Computed values

scalar-relativistic LDA predicts that an isolated neutral As–Sn atom pair (lowest-lying state found, unrestricted orbitals) (remark: unlike r2SCAN's) has a net number of unpaired spins (0.4 Å apart) of 3, a net number of unpaired spins (0.5 Å apart) of 1 and a net number of unpaired spins (0.6 Å apart) of 1.
scalar-relativistic r2SCAN gives an isolated neutral Ga–Mo atom pair (lowest-lying state found, unrestricted orbitals) a net number of unpaired spins (1.3 Å apart) of 3, a net number of unpaired spins (1.4 Å apart) of 3, a net number of unpaired spins (1.5 Å apart) of 3, a net number of unpaired spins (1.6 Å apart) of 3, a net number of unpaired spins (1.8 Å apart) of 3 and a net number of unpaired spins (2 Å apart) of 5.
scalar-relativistic r2SCAN gives an isolated neutral Cu–Ge atom pair (lowest-lying state found, unrestricted orbitals) a net number of unpaired spins (0.6 Å apart) of 1, a net number of unpaired spins (0.7 Å apart) of 1, a net number of unpaired spins (0.8 Å apart) of 1, a net number of unpaired spins (1 Å apart) of 3, a net number of unpaired spins (1.1 Å apart) of 3 and a net number of unpaired spins (1.2 Å apart) of 3.
scalar-relativistic LDA gives an isolated neutral Li–Mo atom pair (lowest-lying state found, unrestricted orbitals) (remark: unlike r2SCAN's) a net number of unpaired spins (0.5 Å apart) of 1, a net number of unpaired spins (1.1 Å apart) of 1, a net number of unpaired spins (1.2 Å apart) of 1 and a net number of unpaired spins (1.5 Å apart) of 3.
scalar-relativistic CCSD(T) gives an isolated neutral Mg–Co atom pair (lowest-lying state found, unrestricted orbitals) (remark: unlike r2SCAN's) a net number of unpaired spins (1.6 Å apart) of 3.
scalar-relativistic ωB97M-V predicts that an isolated neutral Sc–Ti atom pair (lowest-lying state found, unrestricted orbitals) (remark: unlike r2SCAN's) has a net number of unpaired spins (1.2 Å apart) of 1 and a net number of unpaired spins (2 Å apart) of 1.
scalar-relativistic Hartree-Fock predicts that an isolated pair of neutral Ar and Cd atoms (lowest electronic state found, spin-unrestricted) (remark: the basis may hold a barely bound electron too tightly; unlike r2SCAN's) has a net number of unpaired spins (0.45 Å apart) of 2.
scalar-relativistic PBE0 predicts that an isolated pair of neutral Zn atoms (lowest electronic state found, spin-unrestricted) (remark: unlike r2SCAN's) has a net number of unpaired spins (0.45 Å apart) of 0.00 and a net number of unpaired spins (1.4 Å apart) of 0.00.
scalar-relativistic r2SCAN gives an isolated neutral O–Hg atom pair (lowest-lying state found, unrestricted orbitals) a net number of unpaired spins (1.1 Å apart) of 0.00, a net number of unpaired spins (1.2 Å apart) of 0.00, a net number of unpaired spins (1.3 Å apart) of 0.00, a net number of unpaired spins (1.4 Å apart) of 0.00, a net number of unpaired spins (1.5 Å apart) of 0.00 and a net number of unpaired spins (1.6 Å apart) of 0.00.
scalar-relativistic r2SCAN gives an isolated pair of neutral Sn and Ba atoms (lowest electronic state found, spin-unrestricted) a net number of unpaired spins (2.6 Å apart) of 2 and a net number of unpaired spins (2.8 Å apart) of 2.
scalar-relativistic r2SCAN gives an isolated pair of neutral As and La atoms (lowest electronic state found, spin-unrestricted) a net number of unpaired spins (1.3 Å apart) of 2, a net number of unpaired spins (1.4 Å apart) of 2, a net number of unpaired spins (1.5 Å apart) of 2, a net number of unpaired spins (2 Å apart) of 0.00 and a net number of unpaired spins (2.2 Å apart) of 0.00.
scalar-relativistic r2SCAN gives an isolated neutral As–Cd atom pair (lowest-lying state found, unrestricted orbitals) a net number of unpaired spins (0.3 Å apart) of 1, a net number of unpaired spins (0.4 Å apart) of 1, a net number of unpaired spins (0.45 Å apart) of 1, a net number of unpaired spins (0.5 Å apart) of 1, a net number of unpaired spins (0.6 Å apart) of 1 and a net number of unpaired spins (0.7 Å apart) of 1.
scalar-relativistic Hartree-Fock predicts that an isolated neutral Cr–Xe atom pair (lowest-lying state found, unrestricted orbitals) (remark: unlike r2SCAN's) has a net number of unpaired spins (0.7 Å apart) of 2, a net number of unpaired spins (1.5 Å apart) of 6, a net number of unpaired spins (1.6 Å apart) of 6 and a net number of unpaired spins (1.8 Å apart) of 6.
scalar-relativistic MP2 gives an isolated pair of neutral P and Ni atoms (lowest electronic state found, spin-unrestricted) (remark: less sure, as one determinant describes the pair poorly; unlike r2SCAN's) a net number of unpaired spins (1.5 Å apart) of 3.
scalar-relativistic CCSD(T) predicts that an isolated neutral O–Ru atom pair (lowest-lying state found, unrestricted orbitals) (remark: unlike r2SCAN's) has a net number of unpaired spins (0.6 Å apart) of 0.00, a net number of unpaired spins (1.3 Å apart) of 0.00, a net number of unpaired spins (1.4 Å apart) of 0.00 and a net number of unpaired spins (1.5 Å apart) of 2.
scalar-relativistic ωB97M-V gives an isolated neutral Fe–Lu atom pair (lowest-lying state found, unrestricted orbitals) (remark: unlike r2SCAN's) a net number of unpaired spins (0.3 Å apart) of 1 and a net number of unpaired spins (2 Å apart) of 3.